First-principles data

Sr2Sn in Fm-3m was studied in r2SCAN, where its ΔHf equals -0.74 eV atom⁻¹.